DFT results

[DFT (r2SCAN)] ScVO3(001) surface in Pnma, 10.0 Å film: average distance from each atom to its closest neighbor = 1.974 Å, z_max − z_min of the slab's atomic positions = 9.114 Å, shortest nearest-neighbor distance = 1.873 Å
[DFT (PBEsol)] VPd2Cu, (110) film, about 8 Å thick, with Au for the outermost Cu: average distance from each atom to its closest neighbor = 2.540 Å, thickness t measured between outermost atomic centres = 6.326 Å, first-neighbor distance from a substitutional site to the film's host atoms = 2.767 Å